Computed values

compound	space group	system	method	DOS within ~0.4 eV of EF [states/eV per atom]
Mo1 Pt2 Si3	Pmc2₁, No. 26	-	TASK	0.190
Al1 Si2 Sr1	P3̄m1, No. 164	substitutional Sn on the Al site, doped with 25% tin	DFT-PBEsol	0.310
LaNi4B	P6/mmm	Ga substituting for B, 1 in 6	BEEF-vdW	0.601
Hf3 Mn2 Zr1	P4/mmm, No. 123	neutral Hf interstitial, supercell size: 24 atoms	hybrid DFT (HSE06)	0.554